First-principles data

Zr₃Rh (Pm3̄n) by SevenNet-0 (machine-learned potential) -> bulk modulus K 119 GPa
CdHgZn2S4 (R3m) by Stillinger-Weber (force field) -> bulk modulus K 82 GPa
Ni7PdSi4 (I-42m) by r2SCAN meta-GGA -> bulk modulus K 183 GPa
ZnB₂SiO₆ (R3̄) by MACE-MPA-0 (machine-learned potential) -> bulk modulus K 178 GPa
MoPtNi₂ (Pmm2) by GGA-PBEsol -> bulk modulus K 265 GPa
WPt₄Al₃ (P4/mmm) by GGA-PBEsol -> bulk modulus K 231 GPa
Ta₅Ru₃ (Cmmm) by HSE06 hybrid DFT -> bulk modulus K 263 GPa
Zr₄Ta₄Al₃Ga (Amm2) by PET-OMAD-S (machine-learned potential) -> bulk modulus K 128 GPa